- Ga3P2As in P3m1, on the lattice of Al3P2As: PBE0 calculated smallest direct gap 2.962 eV